Calculated properties

[PBEsol] VCo in P4/nmm, tetragonal: theoretical band gap = 0.00 eV
[HSE06] TaNbO5 in P4/nmm, tetragonal: theoretical band gap = 4.19 eV
[HSEsol] Rb2SrCdP2 in P-4m2: theoretical band gap = 1.34 eV
[PBEsol] CoNi3Si4 in R3, rhombohedral, +3% (11-20) biaxial strain: theoretical band gap = 0.00 eV